Simulation summary

PtAl2 (Fm-3m), interstitial N, another low site, N next to 4 Al, host Pt displaced off the lattice sites, 0.94 Å from the nearest ideal Pt site by r²SCAN+rVV10 on rescaled r²SCAN geometries (remark: not checked against measurements; the lowest interstitial has a host atom off its site, which may take a high barrier to reach) -> relative energy (above r2SCAN's most stable site, which has N next to 4 Al, host Pt displaced off the lattice sites; without zero-point energy) 0.11 eV
HfC (Fm-3m), interstitial Cl, another low site, Cl takes a site of C and pushes that atom out, Cl next to 6 Hf and 6 C, host C displaced off the lattice sites, 0.04 Å from the nearest ideal C site by RPBE on rescaled r²SCAN geometries (remark: not checked against measurements) -> relative energy (above r2SCAN's most stable site, which has Cl next to 6 Hf and 2 C, host C displaced off the lattice sites; without zero-point energy) 0.05 eV
TaN (P-62m), interstitial S, another low site, S takes a site of N and pushes that atom out, S next to 5 Ta and 3 N, host N displaced off the lattice sites, 0.20 Å from the nearest ideal N site by r²SCAN+rVV10 on rescaled r²SCAN geometries (remark: not checked against measurements; the small cell strains the interstitial, raising its energy) -> relative energy (above r2SCAN's most stable site, which has S next to 5 Ta and 6 N, host N displaced off the lattice sites; without zero-point energy) 0.01 eV
TiN (Fm-3m), interstitial C, another low site, C takes a site of N and pushes that atom out, C next to 1 N, host N displaced off the lattice sites, 0.44 Å from the nearest ideal N site by r²SCAN+rVV10 on rescaled r²SCAN geometries (remark: not checked against measurements) -> relative energy (above r2SCAN's most stable site, which has C next to 1 N, host N displaced off the lattice sites; without zero-point energy) 0.16 eV
Pd (Fm-3m), Ar in an interstitial position, another low-energy site, Ar kicks out an Pd and takes its site, Ar next to 13 Pd, host Pd displaced off lattice sites, 0.06 Å from the nearest ideal Pd site by PBEsol on rescaled r²SCAN geometries (remark: not checked against measurements; run without spin, though r2SCAN would give the crystal moments; the small cell strains the interstitial, raising its energy) -> relative energy (above r2SCAN's most stable site, which has Ar next to 13 Pd, host Pd displaced off the lattice sites; without zero-point energy) 0.11 eV
TaB2 (P6/mmm), C in an interstitial position, alternative low-energy site, C coordinated by 2 B, 1.03 Å from the nearest ideal B position by RPBE on rescaled r²SCAN geometries (remark: not checked against measurements; the real crystal is probably full of vacancies, unlike this ideal one) -> relative energy (above r2SCAN's most stable site, which has C next to 2 B, host B displaced off the lattice sites; without zero-point energy) 0.18 eV
MoN (Pnma), B in an interstitial position, another low-lying site, B displaces N and occupies its site, adjacent to 6 Mo (host N off the lattice sites), 0.07 Å from the nearest ideal N site by DFT-r2SCAN (remark: not checked against measurements) -> relative energy (above r2SCAN's most stable site, which has B next to 1 N, host N displaced off the lattice sites; without zero-point energy) 0.10 eV